Crystal, Case, Theory, Remark, "Mean C 1s BE shift vs. defect-free bulk in the initial-state approximation (2 atoms 2.2 Å from the defect centre, lower-valued of 2 groups at this distance) [eV]", "C 1s BE shift vs. defect-free bulk in the initial-state approximation (single atom 2.2 Å from the defect centre, higher-valued of 2 environments at this distance) [eV]", "ΔEB(Si 2p) relative to the perfect crystal (initial state, mean of 2 atoms 2.8 Å from the defect centre) [eV]", Si 2p EB(defective) − EB(pristine) in the initial-state picture for an atom 2.9 Å from the defect centre [eV], C 1s EB(defective) − EB(pristine) in the initial-state picture for an atom 3.1 Å from the defect centre [eV], C 1s EB(defective) − EB(pristine) in the initial-state picture for an atom 3.4 Å from the defect centre [eV]
4H-carborundum, "carbon-site phosphorus paired with silicon-site phosphorus (PC–PSi), 4H, q = 0, C site (4 × Si at 1.88–1.90 Å) + Si site (4 × C at 1.88–1.89 Å)", DFT (r2SCAN), such values missed their lab check, 0.47, 0.52, -0.03, -0.02, 0.08, 0.08